Compound; Theory; Remark; Transition-state N–H bond length for the bond being broken [Å]; Magnitude of the TS imaginary frequency with the slab atoms held fixed [cm⁻¹]; Bader charge on the adsorbate in the transition state (net) [e]; Zero-point energy correction to the forward activation energy [eV]
Ti(NH)Br2* → TiNBr2* + H* on N/Ti-terminated TiN(100); rev-vdW-DF2; -; 1.36; 1418; -0.42; -0.10
the reaction Ta((CH3)3CN)(N(CH3)2)3(NH3)* → Ta((CH3)3CN)(N(CH3)2)3(NH2)* + H* on N-terminated ε-TaN(10-11); rev-vdW-DF2; further bonds break past the saddle; 1.46; 1138; -0.65; -0.19
*HN(CH3)2 → *N(CH3)2 + *H over Mo(321); rev-vdW-DF2; -; 1.37; 1215; -0.30; -0.19